{"compound": "GePt8Si7", "space_group": "Pm", "system": "-1.2% biaxial strain in the (001) plane", "method": "DFT (PBE)", "cell length a [Å]": 5.952, "cell length b [Å]": 3.592, "unit cell dimension c [Å]": 11.52, "mass per unit volume [g/cm^3]": 12.34, "average nearest-neighbor distance ⟨d_NN⟩ [Å]": 2.442, "shortest Si nearest-neighbour distance [Å]": 2.422}
{"compound": "AlGa2In3N6", "space_group": "P3m1", "method": "DFT (PBEsol)", "cell length a [Å]": 3.343, "unit cell dimension c [Å]": 16.42, "mass per unit volume [g/cm^3]": 6.217, "average nearest-neighbor distance ⟨d_NN⟩ [Å]": 2.003, "shortest Ga nearest-neighbour distance [Å]": 1.926, "distance from gallium to the furthest atom in its first coordination sphere [Å]": 2.020}
{"compound": "HfMg4O8Si", "space_group": "C2/m", "method": "DFT (r2SCAN)", "cell length a [Å]": 10.31, "cell length b [Å]": 5.905, "unit cell dimension c [Å]": 5.964, "mass per unit volume [g/cm^3]": 4.826, "average nearest-neighbor distance ⟨d_NN⟩ [Å]": 1.894, "angle β between the conventional lattice vectors a and c [°]": 125.1}
{"compound": "CeCu2Ge2", "space_group": "I4/mmm", "system": "+0.75% biaxial strain in the (001) plane", "method": "DFT (PBE)", "cell length a [Å]": 4.196, "unit cell dimension c [Å]": 10.14, "mass per unit volume [g/cm^3]": 7.677, "average nearest-neighbor distance ⟨d_NN⟩ [Å]": 2.611, "shortest Ce nearest-neighbour distance [Å]": 3.220, "distance from cerium to the furthest atom in its first coordination sphere [Å]": 3.290, "measured": "unstrained CeCu2Ge2 (CeAl2Ga2 type, I4/mmm): a = 4.172, c = 10.212 Å"}
{"compound": "beta-tin Si", "space_group": "I4_1/amd", "method": "DFT (PBEsol)", "cell length a [Å]": 4.766, "unit cell dimension c [Å]": 2.644, "mass per unit volume [g/cm^3]": 3.106, "average nearest-neighbor distance ⟨d_NN⟩ [Å]": 2.473, "shortest Si nearest-neighbour distance [Å]": 2.473, "distance from silicon to the furthest atom in its first coordination sphere [Å]": 2.644, "measured": "Si (cubic, Fd-3m): density 2.328 g/cm³ (300 K)"}
{"compound": "hexagonal BaO3Ti", "space_group": "P6_3/mmc", "system": "-1% uniaxial strain along [0001]", "method": "DFT (PBE)", "cell length a [Å]": 5.776, "unit cell dimension c [Å]": 13.91, "mass per unit volume [g/cm^3]": 5.782, "average nearest-neighbor distance ⟨d_NN⟩ [Å]": 2.148, "shortest O nearest-neighbour distance [Å]": 1.963, "distance from oxygen to the furthest atom in its first coordination sphere [Å]": 2.008, "measured": "unstrained BaO3Ti (hexagonal, P63/mmc): a = 5.735, c = 14.05 Å, density 5.806 g/cm³"}
{"compound": "Zn2CdHgSe4", "space_group": "P-42m", "method": "DFT (PBE)", "cell length a [Å]": 5.945, "unit cell dimension c [Å]": 6.044, "mass per unit volume [g/cm^3]": 5.905, "average nearest-neighbor distance ⟨d_NN⟩ [Å]": 2.547}
{"compound": "Cl2CuLi", "space_group": "R-3m", "system": "at 6 GPa", "method": "DFT (r2SCAN)", "cell length a [Å]": 3.510, "unit cell dimension c [Å]": 16.91, "mass per unit volume [g/cm^3]": 3.904, "average nearest-neighbor distance ⟨d_NN⟩ [Å]": 2.465, "shortest Cl nearest-neighbour distance [Å]": 2.461, "distance from chlorine to the furthest atom in its first coordination sphere [Å]": 2.475}